Simulation summary

## fcc-Ir(111) with post-deposition-annealed O, 7.8 atoms/nm² placed at random, mean of 2 samples, 102 Å² surface cell
PBEsol + Boltzmann transport results
remark: the same calculation in r2SCAN missed its lab check
surface diffuseness 1 − p (0 = fully specular): 0.933
thickness-normalized surface resistivity contribution, Δρ·t per surface, thick film: 5.48 μΩ cm nm

## CsCl-type RuAl(110) with one adsorbed Ru atom per cell, 101 Å² surface cell
PBEsol + Boltzmann transport results
remark: the same calculation in r2SCAN missed its lab check on pure metals
surface diffuseness 1 − p (0 = fully specular): 0.651
surface-scattering contribution to the resistivity–thickness product per surface, thick-film limit, averaged over current directions: 7.08 μΩ cm nm
surface-scattering contribution to the resistivity–thickness product per surface, thick-film limit, current along [001]: 3.90 μΩ cm nm
surface-scattering contribution to the resistivity–thickness product per surface, thick-film limit, current along [1-10]: 10.26 μΩ cm nm
per-defect diffuse scattering cross section: 23.3 Å²
defect-induced increase in the resistivity-thickness product, scaled to a defect density of 1 nm⁻²: 2.53 μΩ cm nm

## Si-terminated fluorite NiSi2(111) roughened by a compact island of about half a monolayer of its own atoms, cut with its top layer 0.78 Å above the next (Ni) layer, 151 Å² surface cell
r2SCAN + Boltzmann transport results
remark: this method missed its lab check on pure metals
surface diffuseness 1 − p (0 = fully specular): 0.710
thickness-normalized surface resistivity contribution, Δρ·t per surface, thick film: 21.51 μΩ cm nm

## MnP-type NiSi(010) with 7.9 O atoms per nm², deposited at random and annealed, mean of 2 samples, 114 Å² surface cell
r2SCAN + Boltzmann transport results
remark: this method missed its lab check on pure metals
surface diffuseness 1 − p (0 = fully specular): 0.803
surface-scattering contribution to the resistivity–thickness product per surface, thick-film limit, averaged over current directions: 17.43 μΩ cm nm
surface-scattering contribution to the resistivity–thickness product per surface, thick-film limit, current along [100]: 14.09 μΩ cm nm
surface-scattering contribution to the resistivity–thickness product per surface, thick-film limit, current along [001]: 20.77 μΩ cm nm